Cs2TeCl6 (Fm-3m), (111) surface, 11.6 Å film / DFT-LDA / EA 3.84 eV
PbS, 2D sheet / HSE06 hybrid DFT (remark: doubtful) / EA 4.63 eV
1T-HfSe2 (P-3m1), sheet, 4 layers / PBE+D3(BJ) / EA 5.08 eV
Cd2SnO4, (010) film, about 10 Å thick / HSE06@PBE / EA 5.11 eV
chalcopyrite CuGaSe2 (I-42d), (110) surface, 7.9 Å film / PBE+D3(BJ) / EA 3.95 eV [experiment: CuGaSe2 (I-42d): electron affinity = 4 eV]
rock-salt BaTe (Fm$\bar{3}$m), (110) face, 12.5 Å thick film / r²SCAN+rVV10 / EA 2.52 eV [experiment: BaTe (cubic, Fm-3m): electron affinity = 1.43 eV (298 K)]
α-O$_5$V$_2$, (010) face, 5.8 Å thick film / HSE06 hybrid DFT / EA 4.73 eV [experiment: O5V2 (Pmmn): electron affinity = 6.46 eV]
monoclinic GaInO$_3$, (100) face, 6.5 Å thick film / DFT (PBE) / EA 4.90 eV